Simulation summary

| Crystal | Case | Method | Remark | C_Q(¹⁷O) [MHz] |
|---|---|---|---|---|
| amorphous InGaZnO₄ quenched at 270 K/ps | O atom (bonded to 2 In, 1 Ga and 1 Zn; 2.63 Å from the defect) at an O vacancy holding two H (charge +2; as one H on metal and a hydroxyl; the missing O was bonded to 2 In, 1 Ga and 1 Zn; nearest metals Ga at 1.7 Å, Zn at 2.2 Å, In at 2.3 Å, In at 2.3 Å and In at 3.7 Å) | HSE06 on r2SCAN geometries | such values missed their lab check; a learned potential made the glass | 0.86 |